First-principles data

HSE06 gives the point defect F(O) in LiNbO3-type lithium tantalate a nearest-neighbour F–Li distance, charge state +1 of 2.08 Å, a F dopant offset from the lattice site at q = +1 of 0.08 Å, a nearest-neighbour F–Li distance, charge state 0 of 2.03 Å and a F dopant offset from the lattice site at q = 0 of 0.10 Å.

ωB97M-V//r2SCAN+rVV10 predicts that SiMe3(NEt2) adsorbed on α-cristobalite SiO2(101) with 4.9 single silanols per nm² (coverage 0.61 per nm², intact) (remark: the same calculation in r2SCAN+rVV10 missed its lab check) has an adsorption energy (negative if bound) of -0.99 eV.

r2SCAN+rVV10 predicts that the initially clean (100) surface of MgO after 0.7 O per nm² have each been replaced by 2 Cl (surface unit cell of 1.41 nm²) has a ΔV_vac relative to the unmodified surface, referenced to the bulk-like potential in the slab interior of 1.07 eV.

ωB97M-V/SMD//B3LYP-D4 predicts that the wet-etch step in which aqueous OH⁻ breaks the Si-O bond of SiH3-OSiH3 (a cluster representing HSQ) (associative pathway, 3 additional explicit waters, etchant concentration 1 mol/L) (remark: this method missed its lab check) has a relative electronic energy of the pre-reactive complex (separated reactants set to zero) of -18.5 kJ/mol, a ΔEel(separated reactants → TS1, Si–O formation + H transfer) of -25.3 kJ/mol, an electronic energy ΔE of the addition intermediate referenced to the free reactants of -65.7 kJ/mol, a second-step (Si–O bond scission) transition-state electronic energy relative to the reactants at infinite separation of -53.6 kJ/mol and a ΔE_elec of the product complex vs. separated reactants of -66.3 kJ/mol.

r2SCAN gives an In atom (bonded to 6 O; 3.11 Å from the defect) at interstitial H (charge -1; as H on metal; nearest metals In at 1.8 Å, In at 2.6 Å, In at 2.7 Å, In at 3.0 Å and In at 3.1 Å) in In-Zn-O in the amorphous phase (In:Zn at. ratio 5:1) (remark: not checked against measurements; a learned potential made the glass; usually not the lowest form at this charge; without the cell's charged background, about 0.2 eV higher per unit of positive charge; with the core hole its sign may differ) a ΔEB(In 1s, initial state) with respect to the pristine-film In average of -0.32 eV and a defect-induced initial-state shift in the In 1s binding energy of the same atom of 0.09 eV.

optB88-vdW//rev-vdW-DF2 predicts that HCl adsorbed on Mo(110) precovered with 8.0 Cl per nm² (1.12 nm² cell) (remark: the same calculation in rev-vdW-DF2 missed its lab check on clean surfaces; an adsorbed state may be short-lived; it binds differently on the clean surface) has a weakening of adsorption relative to the clean surface (positive if weaker) of 0.14 eV.

rev-vdW-DF2 predicts that CCHCHCHCCHC_ads on iridium (111) (remark: this method missed its lab check) has a formation energy with CH4(g) and H2(g) as reference states of 6.51 eV.

r2SCAN on r2SCAN+rVV10 geometries predicts that an isolated slab with 5 metal-atom layers built from bulk ferroelectric Pca21 HfO2 in the (111) orientation (top and bottom surfaces each with 6 adsorbed H2O per 45 Å² cell, polar direction c) (remark: not checked against measurements) has an energy of the uncleaved crystal above the bulk monoclinic phase (space group P21/c) of 61.7 meV per cation.

transition-state theory on r2SCAN+rVV10 predicts that the reaction RuCpEt(CO)2 → RuC9H10O2* (in which the surface's Si-N bond parts; RuCpEt(CO)2 = dicarbonyl(cyclopentadienyl)(ethyl)ruthenium) on amorphous Si3N4 film surface with NH2 and NH site densities of 4.3 and 4.3 nm⁻², respectively (at a gas pressure of 10 Pa, in a 1.16 nm² simulation cell) (remark: this method missed its lab check on sticking probabilities; its edge-sharing tetrahedra may be unusually reactive; one patch of a glass that a learned potential made; the product can fall back, so it assumes a further step that takes 1 s; the slab has a lower form) has a log10(r_net / s⁻¹) per site at 150 °C, competing reactions neglected of -7.7, a log10(r_net / s⁻¹) per site at 250 °C, competing reactions neglected of -7.7, a log10(r_net / s⁻¹) per site at 350 °C, competing reactions neglected of -8.9 and a log10(r_net / s⁻¹) per site at 450 °C, competing reactions neglected of -9.8.

ωB97X-D3(BJ) gives the pre-reaction complex of the gas-phase insertion MoCl4 + SiCl2 → Mo(SiCl3)Cl3 (triplet state) an entropy with respect to the infinitely separated reactants (298 K, 1 bar) of -159.5 J/(mol K), a Mo–Cl distance for the extra bond between the two reactants of 2.56 Å, a MBO(Mo–Cl) for the additional bond between reactants 1 and 2 of 0.48, a Hirshfeld charge of the first reactant fragment of 0.02 e and an integrated spin density on the atoms of reactant 1 of 1.93.

rev-vdW-DF2 gives the C6H6(ads) layer on C49-TiSi2(021) (Si-term., a < c < b) (1.9 nm² surface supercell) (remark: not checked against measurements; at best metastable in rev-vdW-DF2) an average adsorption energy per adsorbate at a coverage of 2.6 nm⁻² (negative if bound) of -0.41 eV.

scalar-relativistic LDA predicts that the isolated neutral K–Pd diatomic system (lowest-energy state found, with respect to the isolated atoms) (remark: not checked against measurements) has an interatomic potential energy U(r) at r = 1.2 Å of 44.78 eV, an interatomic potential energy U(r) at r = 1.3 Å of 27.85 eV, an interatomic potential energy U(r) at r = 1.4 Å of 16.81 eV, an interatomic potential energy U(r) at r = 1.5 Å of 9.670 eV, an interatomic potential energy U(r) at r = 1.6 Å of 5.124 eV and an interatomic potential energy U(r) at r = 1.8 Å of 0.544 eV.

r2SCAN predicts that PtAl2 [Fm-3m] (fluorite-type structure, in tension along [110], other stresses relaxed) has an energy relative to the unstrained structure at 1% tensile strain of 0.7 meV atom⁻¹, an energy relative to the unstrained structure at 2.5% tensile strain of 4.5 meV atom⁻¹, an energy relative to the unstrained structure at 5% tensile strain of 18.9 meV atom⁻¹, an energy relative to the unstrained structure at 7.5% tensile strain of 43.8 meV atom⁻¹, an energy relative to the unstrained structure at 10% tensile strain of 78.9 meV atom⁻¹ and an energy relative to the unstrained structure at 12.5% tensile strain of 122.7 meV atom⁻¹.

ωB97M-V//PBE0-D3(BJ) gives the gas-phase reaction SiCl3OCH(CH2N(CH3)2)(CH3) → CH3CHCHN(CH3)CH3 + SiCl3OH (remark: this method missed its lab check on main-group barriers) an enthalpy barrier at 298 K for one step of 230.8 kJ/mol.

LDA gives Pca2₁ Hf0.5Zr0.5O2 with 6.25% Ga on cation sites, compensated by vacancies on 1.56% of O sites (ε = +1% (biaxial), (111) film, Hf15Zr15Ga2O63 SQS supercell, uniform P reversal, spacer and polar layers trading places) (remark: the same calculation in r2SCAN+rVV10 missed its lab check; real films switch at far lower fields) an intrinsic coercive field for forward switching, from the steepest slope of the energy path of 8.1 MV/cm and an intrinsic Ec from the steepest slope of the path (backward) of 6.2 MV/cm.

PBEsol on r2SCAN+rVV10 geometries predicts that a shorted capacitor of polar (Pca21) Hf0.5Zr0.5O2 (111) between Ir(111) electrodes (8 cation planes thick, ordered alloy, fcc Ir strained to fit the film, abrupt single-domain model, polarization counted from cubic fluorite) (remark: not checked against measurements) has an out-of-plane electric field in the film (negative when opposite to the polarization) of 0.6 MV/cm.